Calculated properties

Compound & Space group & Method & Bulk modulus [GPa] \\
\hline
Cs3Mo3PO24S5 & P1 & r2SCAN+U & 27 \\